Computed values

Formula  Symmetry  Case  Theory  Result
hexagonal O₃SiZr₂  #187  -  PBEsol  volumetric mass density 5.536 g/cc; mean nearest-neighbor separation 2.266 Å; cell parameter a 3.053 Å; cell length c 9.606 Å; avg. NN distance at the Si site (14 neighbors) 2.950 Å
rhombohedral InN₂Sc  #166  -1.5% uniaxial strain along [0001]  PBE  strain energy per atom 2.641 meV per atom; uniaxial tensile stress (negative in compression) -4.577 GPa
W3MoSe8  Imm2  -2.25% biaxial strain in the (010) plane, other dimensions held  PBE  computed smallest direct gap 1.051 eV
cubic columbium carbide  -  -4.5% biaxial strain in the (111) plane, other dimensions held  MACE-MPA-0 (machine-learned potential)  strain energy per atom 123.4 meV per atom; half-trace of the in-plane stress tensor (compression negative) -41.90 GPa